Simulation summary

Formula  Symmetry  Theory  Lattice constant a [Å]  Cell parameter along the c axis [Å]
Hf3Ge3N8  R3  DFT-PBE  10.12  6.446